Simulation summary

When a Cl atom (bonded to In; accepting an H bond from O; one of 3 alike) of intact adsorbed InCl3 on (101)-oriented α-cristobalite SiO₂ with a single-silanol surface concentration of 4.9 × 10¹⁴ cm⁻² (coverage 0.61 per nm²) is calculated with PBEsol ΔSCF on r²SCAN+rVV10 geometries (remark: its lab check passed, but had no case like this), the core-level Cl 2p3/2 binding energy (from the vacuum level of the adsorbate-free surface, calibrated to one measured line) is 204.91 eV.
When a Cl atom (in AlClHO; bonded to Al; accepting an H bond from O) of the adsorbed product of the step O-AlCl2* + H2O → O-AlCl(OH)* + HCl (earlier: AlCl3 monomer binds at O-H and loses Cl as HCl) on hydroxylated α-Al₂O₃(0001) surface with 15.3 bridging OH groups per nm² (coverage 0.73 per nm²) is calculated with HSE06 ΔSCF on r²SCAN+rVV10 geometries (remark: its lab check passed, but had no case like this; the product may have lower forms), the core-level Cl 2p3/2 binding energy (from the vacuum level of the adsorbate-free surface, calibrated to one measured line) is 202.38 eV.
We ran RPBE ΔSCF on r²SCAN+rVV10 geometries on a Cl atom (bonded to Si, and to Ru of the surface) of intact adsorbed SiCl2 on O(2×2)/Ru(0001) surface with hcp-site O at 1/4 ML coverage (coverage 0.99 per nm²) (remark: its lab check passed, but had no case like this; a bond of the surface opens) and found that its core-level Cl 2p3/2 binding energy (from the Fermi level, calibrated to one measured line) is 198.80 eV.